CuSc$_{3}$S$_{3}$TeSe (space group #174) | MS2 (remark: doubtful: it includes the strain energy of another functional's geometry) | energy of mixing ΔE$_{mix}$ (reference states: Sc$_{3}$CuS$_{3}$Se$_{2}$ and Sc$_{3}$CuS$_{3}$Te$_{2}$, both in space group P$\bar{6}$2m): -3.953 meV/atom